Calculated properties

Task: estimate the HSE06 ΔSCF on r2SCAN+rVV10 geometries result for an N atom (in C9H17HfN2; bonded to 2 C and Hf; accepting an H bond from O; one of 2 alike) of the adsorbed product of the step O-H* + HfCp(NMe2)3 → O-Hf(C5H5)(NMe2)2* + HNMe2 on silanol-terminated SiO2 (α-cristobalite, (101) face) with 4.9 single ≡Si–OH sites per nm² (θ = 0.61 nm⁻²) (remark: not checked against measurements; the product may have lower forms).
Answer: core-level N 1s binding-energy shift (relative to N bonded to 2 C and Hf in gaseous HfCp(NMe2)3) 0.60 eV

Task: estimate the HSE06 ΔSCF on r2SCAN+rVV10 geometries result for an N atom (in C6H18HfN3; bonded to 2 C and Hf; accepting an H bond from O; one of 2 alike) of the adsorbed product of the step O-H* + Hf(NMe2)4 → O-Hf(NMe2)3* + HNMe2 on amorphous HfO2 with 6.7 OH per nm² (coverage 0.84 per nm²) (remark: not checked against measurements; one small patch, and a learned potential made the glass; the product may have lower forms).
Answer: core-level N 1s binding-energy shift (relative to N bonded to 2 C and Hf in gaseous Hf(NMe2)4) -0.88 eV

Q: What does HSE06 ΔSCF on r2SCAN geometries give for a C_N center in β-Si3N4 (charge +1, on the N site with 3 Si at 1.73 Å, atom: N with 1 C at 1.73 Å and 3 Si at 1.89 Å, 1.7 Å from the defect) (remark: such values missed their lab check)?
A: The core-level N 1s binding-energy shift (relative to the same site in the perfect crystal) is 2.69 eV and the core-level N 1s binding-energy shift (relative to the mean over N's sites in the perfect crystal) is 2.39 eV.